Calculated properties

| compound | symmetry | functional | result |
|---|---|---|---|
| Sr2GdBiO6 | No. 14 | r2SCAN | electric field gradient V_zz at Sr -5.21 ×10²¹ V/m²; electric field gradient asymmetry η at the strontium nucleus 0.06; magnitude of e²qQ/h at the Sr site 38.4 MHz; highest pure quadrupole resonance frequency of strontium 6.40 MHz; electric field gradient V_zz at Gd 3.18 ×10²¹ V/m²; electric field gradient asymmetry η at the gadolinium nucleus 0.66 |
| Cu3MgCr4O12 | No. 204 | r²SCAN+U | electric field gradient V_zz at O -7.65 ×10²¹ V/m²; electric field gradient asymmetry η at the oxygen nucleus 0.76; magnitude of e²qQ/h at the O site 4.74 MHz; highest pure quadrupole resonance frequency of oxygen 1.30 MHz |
| CaLa4Ru2 | P21/m | r2SCAN | electric field gradient V_zz at Ca 2.60 ×10²¹ V/m²; electric field gradient asymmetry η at the calcium nucleus 0.25; magnitude of e²qQ/h at the Ca site 2.57 MHz; highest pure quadrupole resonance frequency of calcium 0.547 MHz |
| Ag2InBS4 | No. 82 | r2SCAN | electric field gradient V_zz at In -2.10 ×10²¹ V/m²; electric field gradient asymmetry η at the indium nucleus 0.00; magnitude of e²qQ/h at the In site 39.3 MHz; highest pure quadrupole resonance frequency of indium 6.54 MHz; electric field gradient V_zz at B 0.016 ×10²¹ V/m²; electric field gradient asymmetry η at the boron nucleus 0.00 |
| Ra3SrBi2O9 | No. 164 | r2SCAN | electric field gradient V_zz at Sr -2.89 ×10²¹ V/m²; electric field gradient asymmetry η at the strontium nucleus 0.00; magnitude of e²qQ/h at the Sr site 21.3 MHz; highest pure quadrupole resonance frequency of strontium 3.55 MHz; electric field gradient V_zz at Bi 14.9 ×10²¹ V/m²; electric field gradient asymmetry η at the bismuth nucleus 0.00 |
| Mg2Cu4Zn3 | C2/m | r2SCAN | electric field gradient V_zz at Mg -0.36 ×10²¹ V/m²; electric field gradient asymmetry η at the magnesium nucleus 0.54; magnitude of e²qQ/h at the Mg site 1.71 MHz; highest pure quadrupole resonance frequency of magnesium 0.489 MHz |
| Sr6As2PN | No. 14 | r²SCAN+rVV10 | electric field gradient V_zz at As -3.64 ×10²¹ V/m²; electric field gradient asymmetry η at the arsenic nucleus 0.28; magnitude of e²qQ/h at the As site 27.4 MHz; highest pure quadrupole resonance frequency of arsenic 13.9 MHz; electric field gradient V_zz at P 2.25 ×10²¹ V/m²; electric field gradient asymmetry η at the phosphorus nucleus 0.68 |
| Y2GeP | No. 63 | r2SCAN | electric field gradient V_zz at Ge -13.1 ×10²¹ V/m²; electric field gradient asymmetry η at the germanium nucleus 0.19; magnitude of e²qQ/h at the Ge site 61.9 MHz; highest pure quadrupole resonance frequency of germanium 10.3 MHz; electric field gradient V_zz at P -1.70 ×10²¹ V/m²; electric field gradient asymmetry η at the phosphorus nucleus 0.23 |
| FePd9Sb2 | No. 123 | r2SCAN | electric field gradient V_zz at Fe -0.44 ×10²¹ V/m²; electric field gradient asymmetry η at the iron nucleus 0.00; electric field gradient V_zz at Sb 0.66 ×10²¹ V/m²; electric field gradient asymmetry η at the antimony nucleus 0.00; magnitude of e²qQ/h at the Sb site 8.73 MHz; highest pure quadrupole resonance frequency of antimony 2.62 MHz |
| Ba2Au2BiSb | No. 187 | r²SCAN+rVV10 | electric field gradient V_zz at Ba -0.47 ×10²¹ V/m²; electric field gradient asymmetry η at the barium nucleus 0.00; magnitude of e²qQ/h at the Ba site 2.66 MHz; highest pure quadrupole resonance frequency of barium 1.33 MHz; electric field gradient V_zz at Bi -57.8 ×10²¹ V/m²; electric field gradient asymmetry η at the bismuth nucleus 0.00 |
| CrPa4O10 | No. 2 | r2SCAN | electric field gradient V_zz at Cr -5.54 ×10²¹ V/m²; electric field gradient asymmetry η at the chromium nucleus 0.69; magnitude of e²qQ/h at the Cr site 20.1 MHz; highest pure quadrupole resonance frequency of chromium 10.8 MHz |
| Y2Rh5Ge2Bi | No. 127 | r2SCAN | electric field gradient V_zz at Y 4.01 ×10²¹ V/m²; electric field gradient asymmetry η at the yttrium nucleus 0.93; electric field gradient V_zz at Ge -5.18 ×10²¹ V/m²; electric field gradient asymmetry η at the germanium nucleus 0.24; magnitude of e²qQ/h at the Ge site 24.6 MHz; highest pure quadrupole resonance frequency of germanium 4.08 MHz |
| TaVRu | No. 107 | r2SCAN | electric field gradient V_zz at Ta 5.78 ×10²¹ V/m²; electric field gradient asymmetry η at the tantalum nucleus 0.00; magnitude of e²qQ/h at the Ta site 443 MHz; highest pure quadrupole resonance frequency of tantalum 94.9 MHz; electric field gradient V_zz at V 0.44 ×10²¹ V/m²; electric field gradient asymmetry η at the vanadium nucleus 0.00 |
| LiBaTe2 | No. 129 | r²SCAN+rVV10 | electric field gradient V_zz at Li 0.03 ×10²¹ V/m²; electric field gradient V_zz at Ba 0.22 ×10²¹ V/m²; electric field gradient asymmetry η at the barium nucleus 0.00; magnitude of e²qQ/h at the Ba site 1.27 MHz; highest pure quadrupole resonance frequency of barium 0.633 MHz |
| Rb2PoBr6 | I4/m | r²SCAN+rVV10 | electric field gradient V_zz at Rb -1.47 ×10²¹ V/m²; electric field gradient asymmetry η at the rubidium nucleus 0.00; magnitude of e²qQ/h at the Rb site 4.75 MHz; highest pure quadrupole resonance frequency of rubidium 2.37 MHz; electric field gradient V_zz at Po 3.98 ×10²¹ V/m²; electric field gradient asymmetry η at the polonium nucleus 0.00 |
| L10 CuAu | - | r2SCAN | electric field gradient V_zz at Cu -0.79 ×10²¹ V/m²; electric field gradient asymmetry η at the copper nucleus 0.00; magnitude of e²qQ/h at the Cu site 4.18 MHz; highest pure quadrupole resonance frequency of copper 2.09 MHz |
| RhBi4 | Ia-3d | r²SCAN+rVV10 | electric field gradient V_zz at Bi 25.5 ×10²¹ V/m²; electric field gradient asymmetry η at the bismuth nucleus 0.09; magnitude of e²qQ/h at the Bi site 261 MHz; highest pure quadrupole resonance frequency of bismuth 43.4 MHz |
| C13H6F5NO2 | P-1 | r²SCAN+rVV10 | electric field gradient V_zz at N -7.04 ×10²¹ V/m²; electric field gradient asymmetry η at the nitrogen nucleus 0.30; magnitude of e²qQ/h at the N site 3.48 MHz; highest pure quadrupole resonance frequency of nitrogen 2.87 MHz |
| Ca2NpVO6 | No. 14 | r²SCAN+U | electric field gradient V_zz at Ca -2.56 ×10²¹ V/m²; electric field gradient asymmetry η at the calcium nucleus 0.36; magnitude of e²qQ/h at the Ca site 2.52 MHz; highest pure quadrupole resonance frequency of calcium 0.534 MHz; electric field gradient V_zz at V -6.74 ×10²¹ V/m²; electric field gradient asymmetry η at the vanadium nucleus 0.26 |
| Na3CeRh2Se6 | No. 12 | r2SCAN | electric field gradient V_zz at Rh 0.46 ×10²¹ V/m²; electric field gradient asymmetry η at the rhodium nucleus 0.92 |
| RbTlPSe4 | No. 11 | r²SCAN+rVV10 | electric field gradient V_zz at Rb 1.32 ×10²¹ V/m²; electric field gradient asymmetry η at the rubidium nucleus 0.67; magnitude of e²qQ/h at the Rb site 4.25 MHz; highest pure quadrupole resonance frequency of rubidium 2.28 MHz; electric field gradient V_zz at Tl -12.3 ×10²¹ V/m²; electric field gradient asymmetry η at the thallium nucleus 0.53 |
| AgCu2PdCl6 | No. 2 | r²SCAN+U+rVV10 | electric field gradient V_zz at Ag -1.90 ×10²¹ V/m²; electric field gradient asymmetry η at the silver nucleus 0.62; electric field gradient V_zz at Cu 7.49 ×10²¹ V/m²; electric field gradient asymmetry η at the copper nucleus 0.06; magnitude of e²qQ/h at the Cu site 39.8 MHz; highest pure quadrupole resonance frequency of copper 19.9 MHz |
| Y2RuPdC | No. 123 | r2SCAN | electric field gradient V_zz at Pd 7.91 ×10²¹ V/m²; electric field gradient asymmetry η at the palladium nucleus 0.00; magnitude of e²qQ/h at the Pd site 126 MHz; highest pure quadrupole resonance frequency of palladium 37.9 MHz; electric field gradient V_zz at C -3.45 ×10²¹ V/m²; electric field gradient asymmetry η at the carbon nucleus 0.00 |
| SrRh2Zn9 | No. 141 | r2SCAN | electric field gradient V_zz at Sr 0.47 ×10²¹ V/m²; electric field gradient asymmetry η at the strontium nucleus 0.00; magnitude of e²qQ/h at the Sr site 3.47 MHz; highest pure quadrupole resonance frequency of strontium 0.578 MHz; electric field gradient V_zz at Rh 4.96 ×10²¹ V/m²; electric field gradient asymmetry η at the rhodium nucleus 0.79 |
| Ba2ScPd4Sn3 | No. 115 | r2SCAN | electric field gradient V_zz at Ba 3.15 ×10²¹ V/m²; electric field gradient asymmetry η at the barium nucleus 1; magnitude of e²qQ/h at the Ba site 18.0 MHz; highest pure quadrupole resonance frequency of barium 10.4 MHz; electric field gradient V_zz at Sc 4.07 ×10²¹ V/m²; electric field gradient asymmetry η at the scandium nucleus 0.00 |
| K7NbAs4 | No. 31 | r²SCAN+rVV10 | electric field gradient V_zz at Nb 1.10 ×10²¹ V/m²; electric field gradient asymmetry η at the niobium nucleus 0.42; magnitude of e²qQ/h at the Nb site 8.51 MHz; highest pure quadrupole resonance frequency of niobium 1.40 MHz |
| TiMn2Pt9 | P4/mmm | r2SCAN | electric field gradient V_zz at Ti -0.48 ×10²¹ V/m²; electric field gradient asymmetry η at the titanium nucleus 0.00; magnitude of e²qQ/h at the Ti site 2.85 MHz; highest pure quadrupole resonance frequency of titanium 0.611 MHz; electric field gradient V_zz at Mn 0.21 ×10²¹ V/m²; electric field gradient asymmetry η at the manganese nucleus 0.00 |
| Sr2Pd4Ge3Bi | No. 115 | r2SCAN | electric field gradient V_zz at Sr 1.40 ×10²¹ V/m²; electric field gradient asymmetry η at the strontium nucleus 0.57; magnitude of e²qQ/h at the Sr site 10.3 MHz; highest pure quadrupole resonance frequency of strontium 1.68 MHz; electric field gradient V_zz at Bi -48.3 ×10²¹ V/m²; electric field gradient asymmetry η at the bismuth nucleus 0.00 |
| Mg2Al3Sn | No. 166 | r2SCAN | electric field gradient V_zz at Mg 0.31 ×10²¹ V/m²; electric field gradient asymmetry η at the magnesium nucleus 0.00; magnitude of e²qQ/h at the Mg site 1.48 MHz; highest pure quadrupole resonance frequency of magnesium 0.443 MHz; electric field gradient V_zz at Al 2.27 ×10²¹ V/m²; electric field gradient asymmetry η at the aluminum nucleus 0.28 |
| LiPu2Cl8 | C2/m | r²SCAN+rVV10 | electric field gradient V_zz at Li 0.05 ×10²¹ V/m²; electric field gradient asymmetry η at the lithium nucleus 0.99; magnitude of e²qQ/h at the Li site 0.047 MHz; highest pure quadrupole resonance frequency of lithium 0.027 MHz |
| C5H15Cl2NPW | No. 2 | r²SCAN+rVV10 | electric field gradient V_zz at N 3.79 ×10²¹ V/m²; electric field gradient asymmetry η at the nitrogen nucleus 0.49; magnitude of e²qQ/h at the N site 1.87 MHz; highest pure quadrupole resonance frequency of nitrogen 1.63 MHz; electric field gradient V_zz at W 44.7 ×10²¹ V/m²; electric field gradient asymmetry η at the tungsten nucleus 0.84 |
| La5MgAg4 | No. 123 | r2SCAN | electric field gradient V_zz at Mg 0.36 ×10²¹ V/m²; electric field gradient asymmetry η at the magnesium nucleus 0.00; magnitude of e²qQ/h at the Mg site 1.75 MHz; highest pure quadrupole resonance frequency of magnesium 0.526 MHz |